Computed values

[DFT-PBEsol] Co₂CuNiPt₂ (I4/mmm): mixing enthalpy with respect to P4/mmm Co₂Pt₃Cu and P4/mmm Co₂Ni₃Cu = -1.456 meV per atom, Poisson's ratio (Voigt–Reuss–Hill average) = 0.305, speed of sound (longitudinal, polycrystalline) = 5.131 km s⁻¹, polycrystalline transverse sound velocity = 2.720 km s⁻¹, θD from the mean sound velocity = 392.2 K